TiSi₂C₃ in #25, on the lattice of ZrSi2C3 by DFT-HSE06 => calculated direct band gap 2.300 eV
Au₂GeSSe₂ in #36 by HISS => calculated direct band gap 2.434 eV, harmonic average of the effective mass of holes over crystal directions 0.750 m_0
Sr₂GeO₄ in #139, +1.5% biaxial strain in the (001) plane, other dimensions held by HSEsol => calculated direct band gap 4.616 eV
SnSi5 in P3m1, +1.5% biaxial strain in the (0001) plane by B3PW91 => calculated direct band gap 1.375 eV